We ran transition-state theory on r2SCAN+rVV10 on the etch step (*Ge)2(*GeH)GeH + HCl(g) → (*Ge)2(*GeH)GeCl + H2(g) (HCl replacing H) on Ge(100)(2×1) with two H atoms per dimer (one on each Ge) (lateral cell size: 1.28 nm²) (remark: this method missed its lab check on barriers) and found that its log10(r/s⁻¹) for barrier crossing per vacant site from the gas at 1 Torr and 25 °C is -12.1, its log10(r/s⁻¹) for barrier crossing per vacant site from the gas at 1 Torr and 250 °C is -5.2, its log10(r/s⁻¹) for barrier crossing per vacant site from the gas at 1 Torr and 600 °C is -1.4, its log₁₀ of the surface reaction rate constant k (s⁻¹) from the adsorbed state at 25 °C is -6.0 and its log₁₀ of the surface reaction rate constant k (s⁻¹) from the adsorbed state at 250 °C is 2.0.

When the reaction SiCl4(g) + H* → SiCl3* + HCl(g) (exchange with a surface group; the two bonds swap partners) at a surface Si atom on H-passivated Si(111) (computational cell spanning 1.15 nm^2) is calculated with transition-state theory on HSE06-D3(BJ)//r2SCAN+rVV10 with a CCSD(T) cluster correction (remark: not checked against measurements), the log10(r/s⁻¹) per free site from the gas at 1 Torr and 400 °C is -17.0, the log10(r/s⁻¹) per free site from the gas at 1 Torr and 600 °C is -12.4, the log10(r/s⁻¹) per free site from the gas at 1 Torr and 800 °C is -9.5, the log10(r/s⁻¹) per free site from the gas at 1 Torr and 1000 °C is -7.5, the log10 k for the surface reaction of the adsorbed reactant (k in s⁻¹, 400 °C) is -8.8 and the log10 k for the surface reaction of the adsorbed reactant (k in s⁻¹, 600 °C) is -3.8.

When the etch step (*O)2SiF2 + COF2(g) → (*O)SiF3 + *OCOF (COF2 breaking the Si-O back bond) on α-quartz SiO2(0001) at a coverage of 9.7 F nm⁻² (lateral cell size: 1.44 nm²) is calculated with transition-state theory on HSE06-D3(BJ)//r2SCAN+rVV10 with a CCSD(T) cluster correction (remark: r2SCAN+rVV10 missed its lab check on barriers), the log10(r/s⁻¹) for barrier crossing per vacant site from the gas at 1 Torr and 25 °C is -39.9, the log10(r/s⁻¹) for barrier crossing per vacant site from the gas at 1 Torr and 250 °C is -22.7, the log10(r/s⁻¹) for barrier crossing per vacant site from the gas at 1 Torr and 600 °C is -13.3, the log₁₀ of the surface reaction rate constant k (s⁻¹) from the adsorbed state at 25 °C is -32.3 and the log₁₀ of the surface reaction rate constant k (s⁻¹) from the adsorbed state at 250 °C is -14.0.

When the reaction GeH4(g) + H* → GeH3* + H2(g) (exchange with a surface group; the molecule's Ge atom gives one of its own H atoms to the leaving group, and takes the surface's) at a surface Si atom on H-passivated Si0.75Ge0.25(001)-(2×1) strained to the Si lattice constant (−1.0%) (2.36 nm² simulation cell) is calculated with transition-state theory on RPBE//r2SCAN+rVV10 (remark: not checked against measurements; a higher saddle may lie on the way; one random arrangement of the alloy; other bonds change too), the log10(rate/s⁻¹) per free site from the gas at 1 Torr, 400 °C is -12.3, the log10(rate/s⁻¹) per free site from the gas at 1 Torr, 600 °C is -8.4, the log10(rate/s⁻¹) per free site from the gas at 1 Torr, 800 °C is -5.8 and the log10(rate/s⁻¹) per free site from the gas at 1 Torr, 1000 °C is -4.1.

When the etch step CH3Cl(g) → CH3 (on 1 O) + Cl (on 2 Hf) (CH3Cl breaking its C-Cl bond) on clean m-HfO2(001) (in-plane supercell area: 1.06 nm2) is calculated with transition-state theory on RPBE//r2SCAN+rVV10 (remark: not checked against measurements; the surface is metastable, as it has a lower form), the log10(rate/s⁻¹) per free site, from the gas at 1 Torr and 250 °C is -14.8 and the log10(rate/s⁻¹) per free site, from the gas at 1 Torr and 600 °C is -7.9.

We ran transition-state theory on rev-vdW-DF2//r2SCAN+rVV10 on the etch step (*N)2(*NH)SiF + HF(g) → (*N)2SiF2···*NH2 (HF adding across the Si-N back bond (to *NH); biaxially strained by +4%) on β-Si3N4(0001) with 6.0 NH2 and 6.0 NH per nm² (1.62 nm² cell) (remark: r2SCAN+rVV10 missed its lab check on barriers; a higher saddle may lie on the way) and found that its log10(r/s⁻¹) for barrier crossing per vacant site from the gas at 1 Torr and 250 °C is -2.8, its log10(r/s⁻¹) for barrier crossing per vacant site from the gas at 1 Torr and 600 °C is -0.7, its log₁₀ of the surface reaction rate constant k (s⁻¹) from the adsorbed state at 25 °C is -7.3, its log₁₀ of the surface reaction rate constant k (s⁻¹) from the adsorbed state at 250 °C is 1.2 and its log₁₀ of the surface reaction rate constant k (s⁻¹) from the adsorbed state at 600 °C is 5.7.

We ran transition-state theory on r2SCAN+rVV10 on the reaction O-H* + MoO2Cl2 → O-MoO2Cl* + HCl (first ligand exchange) on Si0.5Ge0.5(100), with OH on each dimer's Si and H on its Ge, on alternate sides of the row (1.22 nm² simulation cell) (remark: this method missed its lab check on barriers; one random arrangement of the alloy) and found that its log10(rate/s⁻¹) per free site from the gas at 1 Torr, 100 °C is 4.2, its log10(rate/s⁻¹) per free site from the gas at 1 Torr, 200 °C is 3.4, its log10(rate/s⁻¹) per free site from the gas at 1 Torr, 300 °C is 2.8, its log10(rate/s⁻¹) per free site from the gas at 1 Torr, 400 °C is 2.5, its log10 k (s⁻¹) for barrier crossing from the adsorbed state, 100 °C is 5.7 and its log10 k (s⁻¹) for barrier crossing from the adsorbed state, 200 °C is 7.1.

When the etch step CHF3(g) → CHF2 (on 1 Au) + F (on 2 Au) (CHF3 breaking its C-F bond) on (111)-oriented gold with a clean surface (in-plane supercell area: 1.16 nm2) is calculated with transition-state theory on r2SCAN+rVV10 (remark: not checked against measurements; a structure isn't fully relaxed), the log10(rate/s⁻¹) per free site, from the gas at 1 Torr and 25 °C is -35.9, the log10(rate/s⁻¹) per free site, from the gas at 1 Torr and 250 °C is -19.1, the log10(rate/s⁻¹) per free site, from the gas at 1 Torr and 600 °C is -10.0, the log10 k (k in s⁻¹) at 25 °C, starting from the adsorbed state is -29.2 and the log10 k (k in s⁻¹) at 250 °C, starting from the adsorbed state is -11.2.

When the reaction Si2H6(g) → Si2H5* + H* (dissociative adsorption) at the two atoms of one dimer (bare Si and bare Si) on clean Si(001)-2×1, with one Sn atom in the nearest like top site that isn't bonded to the site (2.36 nm² cell) is calculated with transition-state theory on RPBE//r2SCAN+rVV10 (remark: r2SCAN+rVV10 missed its lab check on barriers), the log10(rate/s⁻¹) per free site from the gas at 1 Torr, 400 °C is -2.0, the log10(rate/s⁻¹) per free site from the gas at 1 Torr, 600 °C is -1.3, the log10(rate/s⁻¹) per free site from the gas at 1 Torr, 800 °C is -0.7 and the log10(rate/s⁻¹) per free site from the gas at 1 Torr, 1000 °C is -0.4.

We ran transition-state theory on RPBE//r2SCAN+rVV10 on the etch step Cl2(g) → Cl (on 1 Mg) + Cl (on 1 O) (Cl2 breaking its Cl-Cl bond) on bare (100)-oriented MgO substrate (lateral cell size: 1.41 nm²) (remark: not checked against measurements; a lower path may exist) and found that its log10(r/s⁻¹) for barrier crossing per vacant site from the gas at 1 Torr and 250 °C is -5.7, its log10(r/s⁻¹) for barrier crossing per vacant site from the gas at 1 Torr and 600 °C is -2.3, its log₁₀ of the surface reaction rate constant k (s⁻¹) from the adsorbed state at 25 °C is -6.0, its log₁₀ of the surface reaction rate constant k (s⁻¹) from the adsorbed state at 250 °C is 1.9 and its log₁₀ of the surface reaction rate constant k (s⁻¹) from the adsorbed state at 600 °C is 6.1.

When the etch step CCl4(g) → CCl3 (near the surface, with no covalent bond to it) + Cl (on 1 Co and 1 Si) (CCl4 breaking its C-Cl bond) on clean CoSi2(111) surface terminated by a Si-Co-Si trilayer (in-plane supercell area: 1.10 nm2) is calculated with transition-state theory on RPBE//r2SCAN+rVV10 (remark: not checked against measurements; the path was followed in a higher electronic state), the log10(rate/s⁻¹) per free site, from the gas at 1 Torr and 25 °C is -8.7, the log10(rate/s⁻¹) per free site, from the gas at 1 Torr and 250 °C is -4.1 and the log10(rate/s⁻¹) per free site, from the gas at 1 Torr and 600 °C is -1.5.

When the reaction SiHCl3(g) → SiHCl2* + Cl* (dissociative adsorption) at the two atoms of one dimer (bare Si and bare Si) on H-terminated Si(001)-(2×1) apart from the reaction site, with one Ga atom in the nearest equivalent top-layer site not bonded to the reaction site (Ga without H, 2.36 nm² supercell) is calculated with transition-state theory on RPBE//r2SCAN+rVV10 (remark: r2SCAN+rVV10 missed its lab check on barriers), the log10(rate/s⁻¹) per free site from the gas at 1 Torr, 400 °C is -2.5, the log10(rate/s⁻¹) per free site from the gas at 1 Torr, 600 °C is -1.6, the log10(rate/s⁻¹) per free site from the gas at 1 Torr, 800 °C is -1.0 and the log10(rate/s⁻¹) per free site from the gas at 1 Torr, 1000 °C is -0.5.

When the ligand transfer F* + SiCl4 → Cl* + SiFCl3, which hands Cl to the added Zr atom (originally bonded to 6 F) on β-ZrF4(100) slab with one ZrF4 unit added (in-plane supercell area: 1.54 nm2) is calculated with transition-state theory on r2SCAN+rVV10 (remark: this method missed its lab check on barriers), the log10(rate/s⁻¹) per free site, from the gas at 1 Torr and 150 °C is -2.8, the log10(rate/s⁻¹) per free site, from the gas at 1 Torr and 250 °C is -2.3, the log10(rate/s⁻¹) per free site, from the gas at 1 Torr and 350 °C is -1.9, the log10 k (k in s⁻¹) at 150 °C, starting from the adsorbed state is 3.6, the log10 k (k in s⁻¹) at 250 °C, starting from the adsorbed state is 5.0 and the log10 k (k in s⁻¹) at 350 °C, starting from the adsorbed state is 6.0.

When the reaction O-MoCl4* + H2O → O-MoCl3(OH)* + HCl (co-reactant's ligand exchange; following O-H* + MoCl5 → O-MoCl4* + HCl; the grafted Mo is bonded to one O of the surface) on hydroxylated alpha-Al2O3 (0001) surface with 15.3 bridging OH groups per square nanometre (1.37 nm² simulation cell) is calculated with transition-state theory on r2SCAN+rVV10 (remark: this method missed its lab check on barriers; the products lie above the transition state), the log10(rate/s⁻¹) per free site from the gas at 1 Torr, 100 °C is 0.4, the log10(rate/s⁻¹) per free site from the gas at 1 Torr, 200 °C is 0.7, the log10(rate/s⁻¹) per free site from the gas at 1 Torr, 300 °C is 0.9, the log10(rate/s⁻¹) per free site from the gas at 1 Torr, 400 °C is 1.1, the log10 k (s⁻¹) for barrier crossing from the adsorbed state, 100 °C is 1.4 and the log10 k (s⁻¹) for barrier crossing from the adsorbed state, 200 °C is 3.7.

We ran transition-state theory on r2SCAN+rVV10 on the reaction H2(g) + CH3* → H* + CH4(g) (exchange with a surface group; the molecule's H atom bonds to the surface group's C atom, and the rest of the molecule stays on the surface) at a surface Ga atom on otherwise clean GaAs(001)-c(4×4)α (a neighbouring As bears H, the dimer is the middle one of its block, 1.28 nm² cell) (remark: not checked against measurements) and found that its log10(rate/s⁻¹) per free site from the gas at 1 Torr, 400 °C is -9.0, its log10(rate/s⁻¹) per free site from the gas at 1 Torr, 550 °C is -6.5 and its log10(rate/s⁻¹) per free site from the gas at 1 Torr, 700 °C is -4.8.

We ran transition-state theory on rev-vdW-DF2//r2SCAN+rVV10 on the reaction N2H4(g) → N2H3* + H* (dissociative adsorption; N2H3 goes to the Ga rest atom and H to the Ga adatom) at an adatom and the nearest rest atom (bare Ga and bare Ga) on bare GaN(0001)-2×2 surface with Ga adatoms (1.05 nm² simulation cell) (remark: r2SCAN+rVV10 missed its lab check on barriers) and found that its log10(rate/s⁻¹) per free site from the gas at 1 Torr, 1100 °C is 4.6, its log10 k (s⁻¹) for barrier crossing from the adsorbed state, 700 °C is 9.0, its log10 k (s⁻¹) for barrier crossing from the adsorbed state, 900 °C is 9.8 and its log10 k (s⁻¹) for barrier crossing from the adsorbed state, 1100 °C is 10.4.

When the reaction SiHCl(g) + H* → SiH2Cl* (insertion in a surface bond) at a surface Si atom on H-covered 4H-SiC(11-20) (1.07 nm² cell) is calculated with transition-state theory on ωB97M-V//r2SCAN+rVV10 with a CCSD(T) cluster correction (remark: not checked against measurements), the log10(rate/s⁻¹) per free site from the gas at 1 Torr, 1100 °C is 2.1, the log10(rate/s⁻¹) per free site from the gas at 1 Torr, 1350 °C is 2.1, the log10(rate/s⁻¹) per free site from the gas at 1 Torr, 1600 °C is 2.1, the log10 k (s⁻¹) for barrier crossing from the adsorbed state, 1100 °C is 10.8, the log10 k (s⁻¹) for barrier crossing from the adsorbed state, 1350 °C is 11.1 and the log10 k (s⁻¹) for barrier crossing from the adsorbed state, 1600 °C is 11.2.

When the etch step NF3(g) → F (on 1 Ti) + F (on 2 Ti) + NF (on 1 O), which frees NOF (NF3 breaking its N-F bond) on bare anatase TiO2 (101) slab (in-plane supercell area: 1.16 nm2) is calculated with transition-state theory on RPBE//r2SCAN+rVV10 (remark: not checked against measurements), the log10(rate/s⁻¹) per free site, from the gas at 1 Torr and 25 °C is -14.9, the log10(rate/s⁻¹) per free site, from the gas at 1 Torr and 250 °C is -7.8 and the log10(rate/s⁻¹) per free site, from the gas at 1 Torr and 600 °C is -3.8.

We ran transition-state theory on rev-vdW-DF2//r2SCAN+rVV10 on the ligand transfer F* + HCl → Cl* + HF, which hands Cl to a top Hf atom (originally bonded to 6 F) on HfF4(100) (1.52 nm² cell) (remark: r2SCAN+rVV10 missed its lab check on barriers; the products lie above the transition state) and found that its log10(rate/s⁻¹) per free site, from the gas at 1 Torr and 150 °C is 2.0, its log10(rate/s⁻¹) per free site, from the gas at 1 Torr and 250 °C is 2.1, its log10(rate/s⁻¹) per free site, from the gas at 1 Torr and 350 °C is 2.1, its log10 k (k in s⁻¹) at 150 °C, starting from the adsorbed state is 6.9, its log10 k (k in s⁻¹) at 250 °C, starting from the adsorbed state is 8.1 and its log10 k (k in s⁻¹) at 350 °C, starting from the adsorbed state is 8.8.